First-principles data

LAK on r²SCAN geometries predicts that a Ga atom (with a share of the trapped electrons; neighbours O at 1.91, 2.02 and 2.04 Å; nearest metal Zn at 2.63 Å; 1.41 Å from the defect) at an O vacancy holding one H (charge -1; as H on metal; the missing O was bonded to 2 Ga and 1 Zn; nearest metals Ga at 1.4 Å, Zn at 1.5 Å, Ga at 2.1 Å, Zn at 3.1 Å and Ga at 3.3 Å) in amorphous Ga-Zn-O with Ga:Zn = 2:1 (remark: such values missed their lab check; a learned potential made the glass; metals trap two of the electrons, and in HSE06 such forms are almost never as stable as charge +1) has a quadrupole coupling C_Q of ⁷¹Ga of -33.9 MHz and a field-gradient asymmetry η of 0.44.

HSE06 on r²SCAN geometries gives a Ga atom (bonded to 4 O; 2.90 Å from the defect) at interstitial H (charge -1; as a hydroxyl; nearest metals Zn at 2.4 Å, In at 2.5 Å, In at 2.5 Å, In at 2.6 Å and Ga at 2.9 Å) in low-density amorphous InGaZnO$_4$ (5.53 g/cm³) (remark: such values missed their lab check; a learned potential made the glass; it may ionize in a larger cell; metals trap two of the electrons, and in HSE06 such forms are almost never as stable as charge +1) a quadrupole coupling C_Q of ⁷¹Ga of -27.5 MHz.

HSE06 on r²SCAN geometries gives a Ga atom (bonded to 4 O at 1.81 to 1.89 Å) in amorphous In-Ga-Zn-O (In:Ga:Zn = 2:2:1) (quenched, defect-free, sample ID 5) (remark: such values missed their lab check; a learned potential made the glass) a quadrupole coupling C_Q of ⁷¹Ga of 7.5 MHz.

DFT (r2SCAN) predicts that a Ga atom (bonded to 4 O; 3.26 Å from the defect) at an O vacancy holding one H (charge +1; as H on metal; the missing O was bonded to 3 Ga; nearest metals Ga at 1.8 Å, Ga at 2.0 Å, Ga at 2.1 Å, Ga at 2.8 Å and Ga at 3.4 Å) in amorphous In-Ga-Zn-O (In:Ga:Zn = 1:4:1) (remark: such values missed their lab check; a learned potential made the glass) has a quadrupole coupling C_Q of ⁷¹Ga of -13.5 MHz and a field-gradient asymmetry η of 0.24.